First-principles data

r²SCAN with HSE06 band edges run on orthorhombic ordered Mg₀.₇₅Hg₀.₂₅O (Cmmm), native O interstitial (Oᵢ), assuming phase equilibrium with the bulk decomposition products (remark: further charges may be stable) finished: formation energy at the VBM for charge state 0 = 2.09 eV, formation energy at the VBM for charge state -1 = 4.08 eV, formation energy at the VBM for charge state -2 = 6.17 eV
r²SCAN+rVV10 run on Pb2HCl5 (Cmcm) finished: distance to the convex hull = 131 meV atom⁻¹, cohesive energy per atom = 3.01 eV atom⁻¹, D_calc = 3.84 g cm⁻³, formation enthalpy with spin-orbit coupling = -1.047 eV atom⁻¹
r²SCAN run on cubic ZnTa₂N₄(100) surface (Fd3̄m), terminated by a half-occupied layer of Zn over 2 N, from the bulk band edges finished: electron affinity (EA) = 4.82 eV
r²SCAN run on NiPdGe (P4/nmm), (001) surface, ending in Pd over Ge finished: work function Φ = 4.40 eV
r²SCAN run on hexagonal GdCuO₂(101̄2) surface (P6₃/mmc), terminated by a half-occupied layer of O over a half-occupied layer of O and CuO finished: energy of occupied surface states above the valence band maximum = 0.11 eV, lowest empty surface level below the bottom of the conduction band = 0.47 eV, mean in-plane tensile surface stress = 0.9 N/m
DD-RSH-CAM run on monoclinic ZnTi(BO₃)₂ (P2₁/c), Zn-on-Ti antisite defect (Zn_Ti) (remark: further charges may be stable) finished: ε(-2/-1) − Ev = 2.32 eV, Ec − ε(-2/-1) = 3.63 eV
r²SCAN run on cubic Ca₃Ir₄Si₄(211) surface (I4̄3m), terminated by Si over 2 Si and, on the other side, terminated by CaIrSi over 2 Ir finished: surface energy γ̄ (mean of top and bottom surfaces) = 1.58 J m-2, mean tensile surface stress τ (in-plane average) = 0.8 N/m
r²SCAN with HSE06 band edges run on monoclinic ordered ZnSiSb₀.₅As₁.₅ (C2), O dopant on a Sb site (O_Sb), in the growth limit that most favours this defect finished: formation energy at the VBM for charge state +1 = 1.67 eV, formation energy at the VBM for charge state 0 = 2.85 eV, formation energy at the VBM for charge state -1 = 3.44 eV